{"compound": "indium sulfide (InS2)", "space_group": "P-3m1, no. 164", "method": "MACE-MPA-0 (machine-learned potential)", "C11 [GPa]": 71.23, "C12 [GPa]": 30.08, "C13 [GPa]": 13.11, "C33 [GPa]": 63.17, "C44 [GPa]": -12.89}
{"compound": "Ta6C", "space_group": "P-31m", "method": "r²SCAN", "remark": "doubtful: the cell is unstable against strain in DFT", "C11 [GPa]": -680.3, "C12 [GPa]": 1192, "C13 [GPa]": 149.0, "C33 [GPa]": 358.2, "C44 [GPa]": -174.7}